Task: estimate the r2SCAN+U result for SrAg2NiF6(010) in P2_1/c, No. 14 (outermost layer F, subsurface F and AgF, from the bulk band edges).
Answer: conduction band minimum below the vacuum level 3.8 eV

Q: What does HSE06 give for CuHg2BS4(102) in I-4, No. 82 (outermost layer 2 S, subsurface CuHg2BS, from the bulk band edges)?
A: The conduction band minimum below the vacuum level is 4.7 eV.

Q: What does HSE06 give for Zn2OSe(102) in I-42d, No. 122 (outermost layer Zn, subsurface Zn2O2Se2, from the bulk band edges)?
A: The conduction band minimum below the vacuum level is 4.5 eV.

Task: estimate the HSE06 result for CaBi2PdO6(01-12) in R3, No. 146 (outermost layer 2 O, subsurface Ca, from the bulk band edges).
Answer: conduction band minimum below the vacuum level 2.3 eV

Q: What does r²SCAN give for Gd2ZrO5(100) in Cmcm, No. 63 (outermost layer Gd2ZrO5, subsurface Gd2ZrO5, from the bulk band edges)?
A: The conduction band minimum below the vacuum level is 1.3 eV.

Task: estimate the HSE06 result for Na2MnGeO4(011) in Pc, No. 7 (outermost layer half a plane of Na, subsurface O, from the bulk band edges).
Answer: conduction band minimum below the vacuum level 2.3 eV

Q: What does r²SCAN give for CaAlTaO5(001) in C2/c, No. 15 (outermost layer half a plane of CaAlO, subsurface O, from the bulk band edges)?
A: The conduction band minimum below the vacuum level is 2.5 eV.

Task: estimate the r²SCAN result for Ca2CuZn2P3(11-20) in P6_3/mmc, No. 194 (outermost layer Ca2CuZn2P3, subsurface Ca2CuZn2P3, from the bulk band edges).
Answer: conduction band minimum below the vacuum level 3.1 eV

Task: estimate the HSE06 result for tetragonal spinel lithium zinc niobate(110) in P4_322, No. 95 (outermost layer half a plane of Zn, subsurface Li2O2, from the bulk band edges).
Answer: conduction band minimum below the vacuum level 3.0 eV

Q: What does r2SCAN+U give for the (010) surface of Ba4FeTaO8 in Cmmm (ending in Ba2O2 over FeTaO4, from the bulk band edges)?
A: The conduction band minimum below the vacuum level is 0.9 eV.

Q: What does HSE06 give for CaMgGe(100) in Pnma, No. 62 (outermost layer Ca, subsurface Mg, from the bulk band edges)?
A: The conduction band minimum below the vacuum level is 1.8 eV.

Q: What does HSE06 give for CaCuP2O7(100) in P2_1/c, No. 14 (outermost layer Ca, subsurface O, from the bulk band edges)?
A: The conduction band minimum below the vacuum level is 2.4 eV.

Q: What does r²SCAN give for chromium(III) sulfide(2-1-14) in P-31c, No. 163 (outermost layer 3 S, subsurface 4 Cr, from the bulk band edges)?
A: The conduction band minimum below the vacuum level is 5.1 eV.